First-principles data

Task: estimate the rev-vdW-DF2 result for the step in which adsorbed AlCl3 and adsorbed NiCl2 react to give adsorbed AlCl4 and adsorbed NiCl on Al-terminated Ni2Al3(10-11).
Answer: d(Ni–Cl) at the transition state for the bond being cleaved 2.97 Å, TS Al···Cl distance (bond formation) 3.58 Å, imaginary frequency of the transition state (magnitude, rigid slab) 78 cm^-1, net adsorbate charge at the transition state from Bader analysis -4.12 e and ZPVE correction to the forward barrier height -0.01 eV

Task: estimate the rev-vdW-DF2 result for the reaction Ni(tmeda)Cl2* + Al* → Ni(tmeda)Cl* + AlCl* on Al-terminated NiAl(100) (tmeda: tetramethylethylenediamine) (remark: the barrier may be too low, as DFT didn't follow the whole path; the barrier may be far too high, as the path may not begin at the reactant's lowest pose).
Answer: d(Ni–Cl) at the transition state for the bond being cleaved 4.18 Å, TS Cl···Al distance (bond formation) 3.24 Å, imaginary frequency of the transition state (magnitude, rigid slab) 28 cm^-1, net adsorbate charge at the transition state from Bader analysis -2.43 e and ZPVE correction to the forward barrier height -0.05 eV